Q: What does PET-OMAD-S (machine-learned potential) give for a (010) slab of N₆TaTi₂Zr₃ (C2/m) (t_film = 14.0 Å)?
A: The E_surf is 2.59 J m⁻².

Q: What does DFT-HSE06 give for a neutral Pt antisite on the Cu site (site 1 of 3) in AsCu₅Pt₆ (Immm) (36-atom cell, chemical potentials of the pure elements) (remark: doubtful: it includes the strain energy of another functional's geometry)?
A: The formation energy is 0.23 eV.